Task: estimate the r2SCAN molecular dynamics result for the recoil ejection of MoS from the surface of initially bare Mo(110), then modified (added S: 7.2 per nm²) (kick along the outward normal to the group MoS as a whole with ligands that it shared with its neighbours, which has 10 Mo-Mo, 1 Mo-S and 3 S-Mo bonds to the surface and whose Mo lies 1.72 Å below the highest atom, 0.84 nm² cell at 0 K, one trajectory after a recoil of 11.58 eV).
Answer: surface-normal KE of MoS at 134.19 fs 1.80 eV, surface-normal KE of MoS at 167.7 fs 1.36 eV, surface-normal KE of MoS at 205.92 fs 1.07 eV and surface-normal KE of MoS at 244.14 fs 0.91 eV